DFT results

- amorphous 5:1:3 indium-gallium-zinc oxide, O atom (bonded to 4 In; 3.82 Å from the defect) at interstitial H (charge -1; as a hydroxyl; nearest metals Zn at 2.3 Å, Zn at 2.6 Å, Zn at 2.6 Å, In at 2.7 Å and Ga at 3.0 Å): r²SCAN (remark: not checked against measurements; a learned potential made the glass; it may ionize in a larger cell; metals trap two of the electrons, and in HSE06 such forms are almost never as stable as charge +1; without the cell's charged background, about 0.2 eV higher per unit of positive charge; with the core hole its sign may differ) initial-state O 1s core-level binding energy shift relative to the O average in the defect-free film -0.19 eV, initial-state oxygen 1s core-electron binding energy minus that of the same atom without the defect 0.01 eV
- SiCl2I2 on the Si-terminated (10-12) surface of TaSi2: optB88-vdW//rev-vdW-DF2 (remark: the same calculation in rev-vdW-DF2 missed its lab check) chemisorption or physisorption energy (negative if bound) -0.65 eV, formation energy w.r.t. HCl(g) + SiH4(g) + HI(g) + H2(g) -3.60 eV
- bare Mo(110), triethylaluminium adsorbed on a full inhibitor layer of (dimethylamino)trimethylsilane (bound by SiMe3(NMe2) → SiC5H14N* + ½ H2; 2.0 per nm²), 1.54 nm² cell: optB88-vdW//r2SCAN+rVV10 (remark: not checked against measurements; the inhibitors move aside, over an unknown barrier) adsorption energy of the intact molecule, negative when bound -1.05 eV
- o-phase Hf0.5Zr0.5O2 with W(001) top and bottom electrodes and 6.0 added O per nm², W atom (bonded to 1 O at 1.85 Å and 7 W at 2.66 to 3.20 Å; in the electrode's outer plane that the polarization points away from) in a stack: PBEsol ΔSCF on r2SCAN geometries (remark: atoms' shifts narrowly missed their lab check; one small model of the interface; the stack has a lower, rebuilt form) tungsten 4f7/2 photoelectron binding energy E_b below the Fermi level, calibrated to one experimental reference line 31.38 eV, W 4f BE shift vs. the electrode-interior average 0.33 eV, initial-state W 4f CLS (vs. electrode interior average) 0.45 eV, screening part of the W 4f XPS chemical shift, measured from the mean peak position inside the electrode -0.12 eV